DFT results

crystal & symmetry & case & method & remark & result \\
\hline
α-LiAlO$_2$ & - & - & HSE06@PBE & - & calculated largest energy gap near the Fermi level 8.342 eV; calculated occupied-unoccupied gap 8.342 eV \\
GaAl$_4$PSb$_4$ & R3m, #160 & - & MACE-MPA-0+D3(BJ) (machine-learned potential) & - & Hill shear modulus 26.60 GPa; polycrystalline Young's modulus (Hill) 70.11 GPa; c$_{11}$ 104.5 GPa; c$_{12}$ 45.57 GPa; c$_{13}$ 39.79 GPa; c$_{33}$ 118.3 GPa \\
TiSSe & P3m1, #156 & Te$_\text{Se}$, 1 of 9 replaced & LDA & - & density of states within about 0.4 eV of the Fermi energy 0.311 states/eV per atom \\
InGaPAs & Cm & (010) surface, 6.2 Å film & PET-OMat-S+D3(BJ) (machine-learned potential) & - & surface energy σ 0.72 J/m² \\
Ta$_2$NbN$_3$ & P3, #143 & - & PBEsol & - & formation energy from the elements -1.37 eV/atom \\
Mg$_4$SnSiO$_8$ & F$\bar{4}$3m, #216 & - & PBE & - & average volume per atom 10.9 Å³/atom \\
MoSSe & Cm, #8 & two-dimensional crystal, 3L & HSE06@PBE & doubtful & electron affinity χ 3.85 eV \\
GeSi2C2Sn & P3m1 & neutral Si vacancy (next to 4 Ge), 36-atom cell & LDA & - & density of states within about 0.4 eV of the Fermi energy 0.110 states/eV per atom \\